DFT results

Formula	Space group	Method	Remark	Energy of mixing ΔE_mix (reference states: NaBe4P3 and NaZn4P3, both in space group R-3m) [meV/atom]
NaBe2Zn2P3	C2/m	HSE06	doubtful: it includes the strain energy of another functional's geometry	87.56